We ran Boltzmann transport with scattering in proportion to the density of states (r²SCAN's bands fitted to HSE06's, with spin-orbit coupling) on PtGeTe (P2$_{1}$3) and found that its S (undoped, T = 600 K, τ⁻¹ ∝ DOS) is 357 uV/K, its thermoelectric power for 10²¹ electrons/cm³ at 600 K assuming a relaxation time inversely proportional to the density of states is -74 uV/K and its Seebeck coefficient at 600 K and a hole concentration of 10²¹ cm⁻³ with a scattering rate proportional to the density of states is 19 uV/K.

When PbHgS (P2$_{1}$/m) (temperature: 600, bands: hse06) is calculated with Boltzmann transport with scattering in proportion to the density of states (r²SCAN's bands fitted to HSE06's, with spin-orbit coupling), the S (undoped, T = 600 K, τ⁻¹ ∝ DOS) is -18 uV/K.

When AuSbTe (C2/c) (temperature: 600) is calculated with scattering in proportion to the density of states in r²SCAN with spin-orbit coupling, the S (undoped, T = 600 K, τ⁻¹ ∝ DOS) is -199 uV/K.

When pyrite-type osmium ditelluride (temperature: 600, bands: hse06) is calculated with Boltzmann transport with scattering in proportion to the density of states (r²SCAN's bands fitted to HSE06's, with spin-orbit coupling), the S (undoped, T = 600 K, τ⁻¹ ∝ DOS) is -208 uV/K.

We ran Boltzmann transport with scattering in proportion to the density of states (r²SCAN's bands fitted to HSE06's, with spin-orbit coupling) on ordered Cs$_{0.5}$Na$_{0.5}$SnSb (P3m1) (temperature: 600, bands: hse06) and found that its S (undoped, T = 600 K, τ⁻¹ ∝ DOS) is 243 uV/K.

We ran Boltzmann transport with scattering in proportion to the density of states (r²SCAN's bands fitted to HSE06's, with spin-orbit coupling) on HfTeS (P2/m) (temperature: 600, bands: hse06) and found that its S (undoped, T = 600 K, τ⁻¹ ∝ DOS) is 159 uV/K.